DFT results

Within r2SCAN with semicore states, an O atom (bonded to 2 Ga and 2 Zn at 1.92 to 2.08 Å) in a-Ga-Zn-O (cation ratio Ga:Zn = 1:1) (quenched sample no. 3, free of defects) (remark: such values missed their lab check; a learned potential made the glass) is found to have a ¹⁷O NMR quadrupolar coupling parameter C_Q of 3.01 MHz.

An O atom (bonded to 3 In and 1 Zn; 3.44 Å from the defect) at an O vacancy (charge 0; the missing O was bonded to 4 In; nearest metals In at 1.6 Å, In at 1.9 Å, In at 2.0 Å, In at 2.7 Å and In at 3.6 Å) in amorphous In-Ga-Zn oxide (In:Ga:Zn = 4:1:1) was studied in r2SCAN meta-GGA (remark: such values missed their lab check; a learned potential made the glass), where its ¹⁷O NMR quadrupolar coupling parameter C_Q equals -2.01 MHz and its EFG asymmetry parameter η equals 0.17.

An O atom (bonded to 1 In and 3 Zn; 2.91 Å from the defect) at an O vacancy holding one H (charge -1; as H on metal; the missing O was bonded to 1 In and 3 Zn; nearest metals Zn at 1.6 Å, Zn at 1.9 Å, In at 2.1 Å, Zn at 2.5 Å and Zn at 3.1 Å) in amorphous In-Zn oxide (In:Zn = 1:5) was studied in LAK on r2SCAN geometries (remark: such values missed their lab check; a learned potential made the glass; it may ionize in a larger cell; metals trap two of the electrons, and in HSE06 such forms are almost never as stable as charge +1), where its ¹⁷O NMR quadrupolar coupling parameter C_Q equals 2.47 MHz.

Within LAK on r2SCAN geometries, an O atom (bonded to 3 In and 1 Zn; 3.80 Å from the defect) at interstitial H (charge -1; as H on metal; nearest metals In at 1.9 Å, Zn at 2.0 Å, In at 2.2 Å, In at 3.0 Å and In at 3.4 Å) in a-In-Zn-O (cation ratio In:Zn = 1:1) (remark: such values missed their lab check; a learned potential made the glass; usually not the lowest form at this charge; includes a lasting rearrangement of the glass) is found to have a ¹⁷O NMR quadrupolar coupling parameter C_Q of 1.83 MHz.

Within LAK on r2SCAN geometries, an O atom (bonded to 3 Ga at 1.83 to 1.91 Å) in amorphous Ga-Zn oxide (Ga:Zn = 5:1) (defect-free, quenched sample 8) (remark: such values missed their lab check; a learned potential made the glass) is found to have a ¹⁷O NMR quadrupolar coupling parameter C_Q of 5.10 MHz.

Within r2SCAN with semicore states, an O atom (bonded to 3 In and 1 Ga at 2.04 to 2.36 Å) in a-InGaZnO4 (cooling rate 3 K/ps) (quenched sample no. 6, free of defects) (remark: such values missed their lab check; a learned potential made the glass) is found to have a ¹⁷O NMR quadrupolar coupling parameter C_Q of 1.31 MHz.

Within r2SCAN with semicore states, an O atom (bonded to 1 In, 2 Ga and 1 Zn at 1.87 to 2.31 Å) in amorphous In-Ga-Zn oxide (In:Ga:Zn = 2:3:1) (defect-free, quenched sample 5) (remark: such values missed their lab check; a learned potential made the glass) is found to have a ¹⁷O NMR quadrupolar coupling parameter C_Q of 2.93 MHz.

An O atom (bonded to 3 In and 1 Zn at 1.98 to 2.26 Å) in a-In-Zn-O (cation ratio In:Zn = 2:1) (quenched sample no. 3, free of defects) was studied in r2SCAN with semicore states (remark: such values missed their lab check; a learned potential made the glass), where its ¹⁷O NMR quadrupolar coupling parameter C_Q equals 1.68 MHz.

An O atom (bonded to 3 In and 1 Ga at 1.89 to 2.60 Å) in amorphous In-Ga oxide (In:Ga = 2:1) (defect-free, quenched sample 5) was studied in r2SCAN with semicore states (remark: such values missed their lab check; a learned potential made the glass), where its ¹⁷O NMR quadrupolar coupling parameter C_Q equals 4.52 MHz.

Within HSE06 on r2SCAN geometries, an O atom (bonded to 1 In and 3 Zn; 3.08 Å from the defect) at interstitial H (charge +1; as a hydroxyl; nearest metals Zn at 2.3 Å, In at 2.5 Å, In at 2.5 Å, In at 2.7 Å and In at 2.8 Å) in amorphous In-Zn oxide (In:Zn = 1:3) (remark: such values missed their lab check; a learned potential made the glass; the sign means little, as η is near 1) is found to have a ¹⁷O NMR quadrupolar coupling parameter C_Q of -1.75 MHz.

An O atom (bonded to 4 In at 2.02 to 2.23 Å) in amorphous phase of In-Ga-Zn-O with 5:1:3 cation stoichiometry (quenched sample no. 5, free of defects) was studied in LAK on r2SCAN geometries (remark: such values missed their lab check; a learned potential made the glass), where its ¹⁷O NMR quadrupolar coupling parameter C_Q equals -2.12 MHz.

An O atom (bonded to 4 In; 3.12 Å from the defect) at interstitial H (charge +1; as a hydroxyl; nearest metals In at 2.5 Å, In at 2.6 Å, In at 2.7 Å, In at 2.8 Å and In at 3.0 Å) in am-In2O3 was studied in r2SCAN meta-GGA (remark: such values missed their lab check; a learned potential made the glass), where its ¹⁷O NMR quadrupolar coupling parameter C_Q equals 1.87 MHz and its EFG asymmetry parameter η equals 0.76.

Within LAK on r2SCAN geometries, an O atom (bonded to 1 In, 2 Ga and 1 Zn; to 1 In, 1 Ga and 1 Zn without the defect; 1.77 Å from the defect) at an O vacancy (charge +2; the missing O was bonded to 1 In and 2 Ga; nearest metals Ga at 1.7 Å, Ga at 2.2 Å, In at 2.3 Å, Zn at 3.1 Å and In at 3.3 Å) in amorphous phase of In-Ga-Zn-O with 2:1:1 cation stoichiometry (remark: such values missed their lab check; a learned potential made the glass; includes a lasting rearrangement of the glass) is found to have a ¹⁷O NMR quadrupolar coupling parameter C_Q of 5.21 MHz.

An O atom (bonded to 3 In and 1 Zn; 3.48 Å from the defect) at interstitial H (charge -1; as a hydroxyl; nearest metals Ga at 2.4 Å, In at 2.6 Å, In at 2.7 Å, In at 2.7 Å and In at 3.2 Å) in amorphous In-Ga-Zn oxide (In:Ga:Zn = 10:1:1) was studied in HSE06 on r2SCAN geometries (remark: such values missed their lab check; a learned potential made the glass; metals trap two of the electrons, and in HSE06 such forms are almost never as stable as charge +1; includes a lasting rearrangement of the glass), where its ¹⁷O NMR quadrupolar coupling parameter C_Q equals 2.63 MHz.

An O atom (bonded to 1 In and 2 Ga; 3.11 Å from the defect) at interstitial H (charge -1; as a hydroxyl; nearest metals Ga at 2.6 Å, In at 2.7 Å, Ga at 2.8 Å, Ga at 3.1 Å and Ga at 3.2 Å) in a-In-Ga-O (cation ratio In:Ga = 1:5) was studied in r2SCAN meta-GGA (remark: such values missed their lab check; a learned potential made the glass; metals trap two of the electrons, and in HSE06 such forms are almost never as stable as charge +1; includes a lasting rearrangement of the glass), where its ¹⁷O NMR quadrupolar coupling parameter C_Q equals 4.34 MHz and its EFG asymmetry parameter η equals 0.68.

Within r2SCAN meta-GGA, an O atom (bonded to 2 Ga and 1 Zn; 2.54 Å from the defect) at interstitial H (charge -1; as H on metal; nearest metals Ga at 1.7 Å, In at 1.9 Å, Zn at 2.8 Å, Zn at 2.9 Å and Zn at 3.2 Å) in amorphous phase of In-Ga-Zn-O with 1:1:2 cation stoichiometry (remark: such values missed their lab check; a learned potential made the glass; usually not the lowest form at this charge) is found to have a ¹⁷O NMR quadrupolar coupling parameter C_Q of 5.16 MHz and an EFG asymmetry parameter η of 0.66.

An O atom (bonded to 3 Ga; 3.49 Å from the defect) (the lower in coupling of 2 such) at interstitial H (charge -1; as H on metal; nearest metals Ga at 1.7 Å, Ga at 1.9 Å, Ga at 2.8 Å, Ga at 3.2 Å and Ga at 3.3 Å) in am-Ga2O3 was studied in HSE06 on r2SCAN geometries (remark: such values missed their lab check; a learned potential made the glass; usually not the lowest form at this charge), where its ¹⁷O NMR quadrupolar coupling parameter C_Q equals 4.16 MHz.

Within LAK on r2SCAN geometries, an O atom (bonded to 3 Ga at 1.88 to 2.00 Å) in amorphous phase of In-Ga-Zn-O with 1:4:1 cation stoichiometry (quenched sample no. 4, free of defects) (remark: such values missed their lab check; a learned potential made the glass; the sign means little, as η is near 1) is found to have a ¹⁷O NMR quadrupolar coupling parameter C_Q of -2.94 MHz.

Within LAK on r2SCAN geometries, an O atom (bonded to 1 In and 2 Ga; 2.68 Å from the defect) at interstitial H (charge +1; as a hydroxyl; nearest metals Ga at 2.4 Å, Zn at 2.5 Å, Ga at 2.8 Å, Zn at 2.9 Å and Ga at 3.1 Å) in amorphous phase of In-Ga-Zn-O with 3:2:1 cation stoichiometry (remark: such values missed their lab check; a learned potential made the glass; the sign means little, as η is near 1) is found to have a ¹⁷O NMR quadrupolar coupling parameter C_Q of -4.28 MHz.

An O atom (bonded to 3 Ga; 3.43 Å from the defect) at an O vacancy (charge 0; the missing O was bonded to 1 In and 2 Ga; nearest metals Ga at 1.5 Å, In at 1.9 Å, Ga at 2.4 Å, In at 3.2 Å and Ga at 3.6 Å) in a-In-Ga-O (cation ratio In:Ga = 1:2) was studied in r2SCAN meta-GGA (remark: such values missed their lab check; a learned potential made the glass), where its ¹⁷O NMR quadrupolar coupling parameter C_Q equals 4.25 MHz and its EFG asymmetry parameter η equals 0.58.

Within HSE06 on r2SCAN geometries, an O atom (bonded to 4 Zn; 2.90 Å from the defect) at an O vacancy with one H 2.1 Å away (charge -1; as H on metal; the missing O was bonded to 2 In and 2 Zn; the metals nearest to the vacant site are In at 1.4 Å, Zn at 2.2 Å, Zn at 2.6 Å, Zn at 2.7 Å and In at 2.7 Å) in amorphous phase of In-Ga-Zn-O with 5:1:6 cation stoichiometry (remark: such values missed their lab check; a learned potential made the glass; the structure isn't a minimum in HSE06; it may ionize in a larger cell; metals trap two of the electrons, and in HSE06 such forms are almost never as stable as charge +1) is found to have a ¹⁷O NMR quadrupolar coupling parameter C_Q of 3.55 MHz.

An O atom (bonded to 2 In and 2 Zn; 2.33 Å from the defect) at an O vacancy (charge +2; the missing O was bonded to 2 In and 2 Zn; nearest metals In at 2.0 Å, In at 2.2 Å, Zn at 2.6 Å, Zn at 2.9 Å and Zn at 3.1 Å) in amorphous phase of In-Ga-Zn-O with 3:1:1 cation stoichiometry was studied in r2SCAN meta-GGA (remark: such values missed their lab check; a learned potential made the glass; includes a lasting rearrangement of the glass), where its ¹⁷O NMR quadrupolar coupling parameter C_Q equals -3.07 MHz and its EFG asymmetry parameter η equals 0.57.

Within HSE06 on r2SCAN geometries, an O atom (bonded to 3 In and 1 Zn; 2.76 Å from the defect) at interstitial H (charge +1; as a hydroxyl; nearest metals Zn at 2.2 Å, Zn at 2.5 Å, In at 2.6 Å, In at 2.6 Å and In at 2.8 Å) in a-In-Zn-O (cation ratio In:Zn = 1:2) (remark: such values missed their lab check; a learned potential made the glass) is found to have a ¹⁷O NMR quadrupolar coupling parameter C_Q of 1.09 MHz.

Within r2SCAN meta-GGA, an O atom (bonded to 2 In and 2 Ga; 2.67 Å from the defect) at interstitial H (charge -1; as a hydroxyl; nearest metals In at 2.6 Å, In at 2.6 Å, Ga at 2.7 Å, Ga at 2.8 Å and Ga at 3.0 Å) in amorphous phase of In-Ga-Zn-O with 1:2:1 cation stoichiometry (remark: such values missed their lab check; a learned potential made the glass; metals trap two of the electrons, and in HSE06 such forms are almost never as stable as charge +1; includes a lasting rearrangement of the glass) is found to have a ¹⁷O NMR quadrupolar coupling parameter C_Q of -3.96 MHz and an EFG asymmetry parameter η of 0.89.